Q: What does r²SCAN+U+rVV10 give for TlInVBr6 (space group P-31c, #163)?
A: The electron effective mass is 1.60 mₑ.

Q: What does r²SCAN give for Bi6O7Cl3F (space group Pnma, #62)?
A: The electron effective mass is 0.84 mₑ.

Q: What does r²SCAN give for GdScV2O8 (space group I-4m2, #119)?
A: The electron effective mass is 1.20 mₑ.

Task: estimate the r²SCAN result for TaCoGe (space group F-43m, #216).
Answer: electron effective mass 1.40 mₑ

Q: What does r²SCAN+U give for maricite NaNiPO4 (space group Pnma)?
A: The electron effective mass is 17.00 mₑ.

Q: What does r²SCAN+rVV10 give for Ba4CaCl10 (space group R-3m, #166)?
A: The electron effective mass is 1.10 mₑ.

Task: estimate the r²SCAN result for BaAgAuF6 (space group C2, #5).
Answer: electron effective mass 4.10 mₑ

Task: estimate the r²SCAN+rVV10 result for La7OsBr12 (space group R-3, #148).
Answer: electron effective mass 0.66 mₑ

Q: What does r²SCAN give for AuScO3 (space group Cmmm, #65)?
A: The electron effective mass is 3.50 mₑ.

Task: estimate the r²SCAN+U result for Co5AlO8 (space group R-3m, #166).
Answer: electron effective mass 1.10 mₑ

Task: estimate the r²SCAN+U result for LiNiF4 (space group P2_1/c, #14).
Answer: electron effective mass 6.30 mₑ

Task: estimate the r²SCAN+U result for Sr3LaCr2O8 (space group Amm2, #38).
Answer: electron effective mass 2.30 mₑ

Task: estimate the r²SCAN+U result for KLiCoO3 (space group Cmcm, #63).
Answer: electron effective mass 1.30 mₑ

Q: What does r²SCAN+rVV10 give for Cd2Br3F (space group C2/m, #12)?
A: The electron effective mass is 0.36 mₑ.

Q: What does r²SCAN+U give for NaCd2MoF8 (space group Cmmm, #65)?
A: The electron effective mass is 0.57 mₑ.

Q: What does r²SCAN give for Rb2MgHf2O6 (space group R-3)?
A: The electron effective mass is 0.57 mₑ.